Simulation summary

compound	symmetry	theory	result
tetragonal VPd₁₄Al	P4/mmm	DFT (r2SCAN)	Drude plasma energy ħΩ_p 4.05 eV; square root of the mean-square Fermi velocity 2.87 ×10⁵ m/s; product of resistivity and mean free path 10.4 ×10⁻¹⁶ Ω m²; smallest principal plasma frequency 3.54 eV; maximum plasma frequency 4.28 eV; resistivity × MFP along the best axis 9.42 ×10⁻¹⁶ Ω m²
orthorhombic ErPdP	Pnma	DFT (r2SCAN)	N_5d(E_F) of Er in states/(eV·Er atom) 0.044; N_4d(E_F) of Pd in states/(eV·Pd atom) 0.009; N_3p(E_F) of P in states/(eV·P atom) 0.005